- GaPtCoSc (F-43m, #216): r2SCAN meta-GGA volume per atom 15 Å3/atom